At the transition-state theory on PBEsol with r²SCAN+rVV10's prefactor level, a single W atom adsorbed on Cu(100) at a biaxial strain of −3% (remark: not checked against measurements; the adatom is metastable, as it's lower once it enters or rearranges the surface; functionals disagree on its spin; the prefactor is assumed, and may be tenfold off) shows an adatom-surface atom exchange rate per path at 25 °C of 46 s⁻¹, an adatom-surface atom exchange rate per path at 100 °C of 6500 s⁻¹, an adatom-surface atom exchange rate per path at 250 °C of 1.9e+06 s⁻¹ and an adatom-surface atom exchange rate per path at 400 °C of 4.2e+07 s⁻¹.